First-principles data

[r2SCAN on r2SCAN+rVV10 geometries] a free-standing (101) film of 6 cation layers cut from tetragonal (P42/nmc) HfO2, indexed on a 3.6 × 3.6 × 5.2 Å cell, with 2 H2O taken up on each face, doped with 2 Y for Hf and 1 O vacancy per 45 Å² cell, dopants in the second cation layer at the face with the lower vacuum level before doping (remark: not checked against measurements): energy to dissolve bixbyite Y2O3 in the host and precipitate monoclinic HfO2 = -0.370 eV per Y
[one-shot HSE06 on r2SCAN+rVV10 orbitals and geometries] freestanding Hf0.5Zr0.5O2 membrane with (001) faces and 6 cation layers, derived from the antipolar orthorhombic Pbca polymorph, Miller indices for a 10.0 × 5.2 × 5.1 Å cell, alternating Hf and Zr planes, unpassivated, 2 Y_Hf + 1 V_O per 53 Å² cell, dopants in the subsurface cation layer (remark: not checked against measurements; includes a lasting rearrangement of the host): energy to dissolve bixbyite Y2O3 in the host and precipitate monoclinic HfO2 = -0.277 eV per Y
[r2SCAN on r2SCAN+rVV10 geometries] a free-standing (0001) film of 7 cation layers cut from wurtzite (P63mc) GaN, 2×2 cell, with 3 × (OH⁻ added on the positive face and H⁺ added on the negative face), doped with 1 Y for Ga per 35 Å² cell, dopants in the outermost cation layer at the polarization's negative face (remark: not checked against measurements): solution energy (taking up rock-salt YN and giving off wurtzite GaN) = 2.008 eV per Y